Simulation summary

* wurtzite AlN [P63mc], Hf on Al's site next to Hf on Al's site, charge 0, spin 1, about Cs symmetry, nucleus: Al with 4 N at 1.88 to 1.91 Å, 3.04 Å from the atom with the most spin: r2SCAN on HSE06 geometries (remark: the ground state is unsure; the isotropic part lacks core polarization) isotropic ²⁷Al hyperfine coupling a 2.92 MHz, axial ²⁷Al hyperfine coupling b (A∥ = a + 2b) 2.16 MHz